Calculated properties

Task: estimate the B3LYP-D4/C-PCM with 12 explicit outer waters result for aqueous [Cu(C2H4NO2)(H2O)] (T-shaped, singlet, ligand bound by 1 O on N and 1 carbonyl O, protonated at amide N; ligand, in any protonation state: acetohydroxamate).
Answer: mean bond length from Cu to the ligand's O on N 1.959 Å, mean bond length from Cu to the ligand's carbonyl O 2.246 angstrom, average copper–water bond length 1.939 angstrom, no. of H-bonds donated to outer H₂O 3 and number of solute–outer water hydrogen bonds with the solute as acceptor 5